Computed values

Ru₂GaP [P4/mmm]
functional: r2SCAN
shear modulus: 89.8 GPa
elastic modulus: 240 GPa
Poisson's ratio: 0.34
ρ: 9.76 g/cm³
bulk modulus: 244 GPa
universal anisotropy index A^U: 1.1

Na₄U₃HfN₈ [R-3m]
functional: r²SCAN shifted to the HSE06 gap
refractive index extrapolated to infinite wavelength: 2.45
ε∞: 5.98
refractive index n (λ = 589 nm): 2.65
optical birefringence (λ → ∞): 0.509
birefringence (λ = 589 nm): 0.703
direct-transition absorption onset at α = 1 × 10⁴ cm⁻¹: 2.54 eV